DFT results

r2SCAN+rVV10 gives the (121) surface of Ba8P5Br (I-4) (remark: perhaps lowered by a distortion) a surface energy of 0.68 J/m2.
r²SCAN gives the (110) facet of CaCuGe2 (Cmcm) a surface energy of 0.78 J/m2.
r²SCAN gives the (10-10) facet of delta1-molybdenum mononitride a surface energy of 1.72 J/m2.
r2SCAN+rVV10 gives the (100) facet of sulvanite copper niobium selenide (P-43m) a surface energy of 0.60 J/m2.
r²SCAN predicts that the (10-14) surface of Bi4MgTe7 (P-3m1) has a surface energy of 0.31 J/m2.
r2SCAN+U predicts that the (100) facet of mullite-type Bi2Fe4O9 has a surface energy of 0.86 J/m2.
GGA-PBEsol predicts that the (11-20) surface of θ-Ni2Si (P63/mmc) (no spin) has a surface energy of 1.94 J/m2.
r²SCAN gives the (100) facet of G-phase Mn6Ni16Si7 a surface energy of 2.31 J/m2.